Q: What does r2SCAN give for hexagonal Ge6Mn6Sc [No. 191]?
A: The magnetic moment per atom is 0.0 μ_B/atom.

Task: estimate the HSEsol result for monoclinic GaO3Sc [No. 12].
Answer: magnetic moment per atom 0.0 μ_B/atom

Q: What does r2SCAN give for tetragonal LiO3RbZn2 [No. 136]?
A: The magnetic moment per atom is 0.0 μ_B/atom.

Q: What does r2SCAN give for Y8ZrN6 [R-3]?
A: The magnetic moment per atom is 0.0 μ_B/atom.

Q: What does HSEsol give for tetragonal OTeTh [No. 129]?
A: The magnetic moment per atom is 0.0 μ_B/atom.

Task: estimate the r2SCAN result for orthorhombic AsGaO4 [No. 20].
Answer: magnetic moment per atom 0.0 μ_B/atom

Q: What does r2SCAN give for SbO2F [Cc]?
A: The magnetic moment per atom is 0.0 μ_B/atom.

Q: What does r2SCAN give for CrB-type BV?
A: The magnetic moment per atom is 0.0 μ_B/atom.

Task: estimate the r2SCAN result for LiCaP [Pnma].
Answer: magnetic moment per atom 0.0 μ_B/atom

Q: What does r²SCAN+rVV10 give for cubic BiHgLi2 [No. 225]?
A: The magnetic moment per atom is 0.0 μ_B/atom.

Task: estimate the r²SCAN+rVV10 result for eta-OZn3Zr3.
Answer: magnetic moment per atom 0.0 μ_B/atom

Q: What does r²SCAN+rVV10 give for orthorhombic CuIn2Sc [No. 63]?
A: The magnetic moment per atom is 0.0 μ_B/atom.